{"compound": "CoWGe", "space_group": "P-62m", "method": "PBE", "density of states N(E) averaged over approximately EF ± 0.2 eV [states/eV per atom]": 0.999, "spin polarization P close to the Fermi level [%]": -23.34, "largest local magnetic moment (spin contribution) [μ_B]": 0.748}
{"compound": "HfSTe", "system": "atomically thin sheet, +1% biaxial strain in its plane", "method": "PBEsol", "density of states N(E) averaged over approximately EF ± 0.2 eV [states/eV per atom]": 0.188, "elastic strain energy [meV/atom]": 1.475, "avg. in-plane σ2D (tension > 0) [N/m]": 0.718}
{"compound": "bismuth (Bi)", "space_group": "I4_1/amd", "method": "PBEsol", "density of states N(E) averaged over approximately EF ± 0.2 eV [states/eV per atom]": 0.526, "average Fermi velocity [10⁵ m/s]": 14.76}
{"compound": "L12 Cu3Pd", "space_group": "Pm-3m", "method": "r2SCAN+rVV10", "density of states N(E) averaged over approximately EF ± 0.2 eV [states/eV per atom]": 0.347}
{"compound": "ordered Ta0.5Nb0.5O2", "space_group": "Cmmm", "method": "PBEsol", "density of states N(E) averaged over approximately EF ± 0.2 eV [states/eV per atom]": 0.478}
{"compound": "bcc molybdenum", "method": "PBEsol", "density of states N(E) averaged over approximately EF ± 0.2 eV [states/eV per atom]": 0.615, "average Fermi velocity [10⁵ m/s]": 8.058, "GH [GPa]": 126.5, "E_Hill [GPa]": 329.9, "C11 [GPa]": 496.7, "C12 [GPa]": 173.7, "lab value": "shear modulus = 125.6 GPa, Young's modulus = 324 GPa (bcc, 298 K), C11 = 460 GPa (bcc), C12 = 176 GPa (bcc)"}
{"compound": "Zn4AuMn3", "space_group": "Cmmm", "method": "WC", "density of states N(E) averaged over approximately EF ± 0.2 eV [states/eV per atom]": 0.619, "spin polarization P close to the Fermi level [%]": -48.55, "largest local magnetic moment (spin contribution) [μ_B]": 3.157}
{"compound": "Re3W", "space_group": "Pmma", "method": "revPBE", "density of states N(E) averaged over approximately EF ± 0.2 eV [states/eV per atom]": 0.829}
{"compound": "Al2Pt4IrMn", "space_group": "R-3m", "method": "PBEsol", "density of states N(E) averaged over approximately EF ± 0.2 eV [states/eV per atom]": 0.596, "spin polarization P close to the Fermi level [%]": 7.69, "largest local magnetic moment (spin contribution) [μ_B]": 3.569}
{"compound": "Ge2BiGaTe5", "space_group": "R3m", "method": "r2SCAN+rVV10", "density of states N(E) averaged over approximately EF ± 0.2 eV [states/eV per atom]": 0.293}
{"compound": "TiYAl2O6", "space_group": "P4/mmm", "method": "r2SCAN", "density of states N(E) averaged over approximately EF ± 0.2 eV [states/eV per atom]": 0.131, "spin polarization P close to the Fermi level [%]": 100, "largest local magnetic moment (spin contribution) [μ_B]": 1.042}
{"compound": "iridium ditelluride (IrTe2)", "space_group": "C2/m", "system": "-1% biaxial strain in the (001) plane", "method": "PBEsol", "density of states N(E) averaged over approximately EF ± 0.2 eV [states/eV per atom]": 0.201, "elastic strain energy [meV/atom]": 2.972, "average in-plane stress (tensile positive) [GPa]": -2.002}